Computed values

1. MnNi5Al2 [#139]: PBEsol+DMFT largest long-lived d-shell local moment in the paramagnetic state 3.543 μB, max. d-shell μ_inst 3.701 μB
2. Hf4Ir4Co2Ni2Al3Ga [#42]: PBEsol+DMFT largest long-lived d-shell local moment in the paramagnetic state 0.746 μB, max. d-shell μ_inst 1.552 μB, mass enhancement factor 1.868
3. GeBi2Te4 [#166], Mo incorporated on the Ge sublattice, 1 in 4: PBEsol+DMFT largest long-lived d-shell local moment in the paramagnetic state 2.913 μB, max. d-shell μ_inst 3.159 μB
4. Sc2Ti2CBi2 [I4/mmm], (001) surface, 14.9 Å film: PBEsol+DMFT largest long-lived d-shell local moment in the paramagnetic state 0.280 μB, max. d-shell μ_inst 1.639 μB, mass enhancement factor 1.162
5. LaNi2BiSb [#129]: PBEsol+DMFT largest long-lived d-shell local moment in the paramagnetic state 0.058 μB, max. d-shell μ_inst 0.958 μB, mass enhancement factor 1.232
6. CrRh3, (100)-oriented film, about 8 Å thick: PBEsol+DMFT largest long-lived d-shell local moment in the paramagnetic state 3.765 μB, max. d-shell μ_inst 3.966 μB
7. LaNiO3 [#167], Li incorporated on the Ni sublattice, 1 in 8: PBEsol+DMFT (remark: doubtful: the result may owe much to the strain of another method's geometry) largest long-lived d-shell local moment in the paramagnetic state 0.852 μB, max. d-shell μ_inst 1.427 μB
8. Sc3Pd2Al3Si [#157]: PBEsol+DMFT largest long-lived d-shell local moment in the paramagnetic state 0.008 μB, max. d-shell μ_inst 0.746 μB
9. Mn6FeGaN2 [#225], neutral Ga antisite on the Mn site, 40-atom cell: PBEsol+DMFT largest long-lived d-shell local moment in the paramagnetic state 3.064 μB, max. d-shell μ_inst 3.352 μB
10. KAgRuF6 [#149], neutral native K interstitial, 27-atom cell: PBEsol+DMFT (remark: doubtful: the cells may be in different spin or electronic states, so their differences needn't come from the stated change) largest long-lived d-shell local moment in the paramagnetic state 0.952 μB, max. d-shell μ_inst 1.286 μB
11. D88 Zr5Si3, Fe incorporated on the Zr sublattice (8-fold site), 1 in 20: PBEsol+DMFT largest long-lived d-shell local moment in the paramagnetic state 1.823 μB, max. d-shell μ_inst 2.335 μB
12. SrMn2F6(10-11) surface [#162], 10.5 Å film: PBEsol+DMFT largest long-lived d-shell local moment in the paramagnetic state 4.920 μB, max. d-shell μ_inst 4.928 μB
13. FeCoNiAl [F-43m]: PBEsol+DMFT largest long-lived d-shell local moment in the paramagnetic state 2.504 μB, max. d-shell μ_inst 2.719 μB
14. Ca2NbPt3Ge4 [P-4m2], neutral Pt-on-Ge antisite (site 2 of 3), 30-atom cell: PBEsol+DMFT largest long-lived d-shell local moment in the paramagnetic state 0.188 μB, max. d-shell μ_inst 1.780 μB
15. MgIrNiGa [#216]: PBEsol+DMFT largest long-lived d-shell local moment in the paramagnetic state 0.091 μB, max. d-shell μ_inst 0.935 μB
16. ErMn2Ge2(100) surface [#139], 7.8 Å film: PBEsol+DMFT largest long-lived d-shell local moment in the paramagnetic state 2.988 μB, max. d-shell μ_inst 3.257 μB
17. CsCl-type VRu, Sr incorporated on the vanadium sublattice, 1 in 16: PBEsol+DMFT largest long-lived d-shell local moment in the paramagnetic state 0.537 μB, max. d-shell μ_inst 1.944 μB
18. Fe2CoGe [F-43m], Ga substituting for Co, 1 in 8: PBEsol+DMFT largest long-lived d-shell local moment in the paramagnetic state 2.459 μB, max. d-shell μ_inst 2.681 μB
19. Zr6CrN7 [#166]: PBEsol+DMFT largest long-lived d-shell local moment in the paramagnetic state 2.432 μB, max. d-shell μ_inst 2.769 μB
20. CoNi5S8 [F-43m]: PBEsol+DMFT largest long-lived d-shell local moment in the paramagnetic state 0.239 μB, max. d-shell μ_inst 1.541 μB
21. ZrCoSiGe [#160]: PBEsol+DMFT largest long-lived d-shell local moment in the paramagnetic state 0.122 μB, max. d-shell μ_inst 1.335 μB
22. Fe7Ir [#123], In incorporated on the Ir sublattice, 1 in 4: PBEsol+DMFT largest long-lived d-shell local moment in the paramagnetic state 2.196 μB, max. d-shell μ_inst 2.565 μB
23. SrCo2Ga2(100) surface [#129], 8.3 Å film: PBEsol+DMFT largest long-lived d-shell local moment in the paramagnetic state 0.675 μB, max. d-shell μ_inst 1.528 μB, mass enhancement factor 1.867
24. La5Nb2O12 [#12]: PBEsol+DMFT largest long-lived d-shell local moment in the paramagnetic state 0.226 μB, max. d-shell μ_inst 1.415 μB, mass enhancement factor 1.378
25. NbFeNi2(100) surface [#139], 3.6 Å film: PBEsol+DMFT largest long-lived d-shell local moment in the paramagnetic state 0.938 μB, max. d-shell μ_inst 2.045 μB, mass enhancement factor 1.779
26. Tb2CoGa8 [#123], Ge incorporated on the Ga sublattice (site 2 of 3), 12.5% Ge: PBEsol+DMFT (remark: not the ground state) largest long-lived d-shell local moment in the paramagnetic state 0.087 μB, max. d-shell μ_inst 1.360 μB
27. Pd3RhNi4As2P2 [#107]: PBEsol+DMFT largest long-lived d-shell local moment in the paramagnetic state 0.073 μB, max. d-shell μ_inst 1.198 μB, mass enhancement factor 1.153
28. Hf5Mn4Ga [P4/mmm]: PBEsol+DMFT largest long-lived d-shell local moment in the paramagnetic state 1.425 μB, max. d-shell μ_inst 2.382 μB, mass enhancement factor 1.989
29. Ir3Co4 [#139]: PBEsol+DMFT largest long-lived d-shell local moment in the paramagnetic state 0.966 μB, max. d-shell μ_inst 1.691 μB, mass enhancement factor 2.510
30. MnC2O6 [#148], two-dimensional (2D) nanosheet, 4 layers: PBEsol+DMFT largest long-lived d-shell local moment in the paramagnetic state 2.975 μB, max. d-shell μ_inst 3.172 μB
31. 4H-germanium [#194], substitutional Pd dopant (site 2 of 2), 1 in 32: PBEsol+DMFT largest long-lived d-shell local moment in the paramagnetic state 0.011 μB, max. d-shell μ_inst 0.658 μB
32. Ca3FeN3(001) surface [#63], 12.4 Å film: PBEsol+DMFT largest long-lived d-shell local moment in the paramagnetic state 2.863 μB, max. d-shell μ_inst 3.107 μB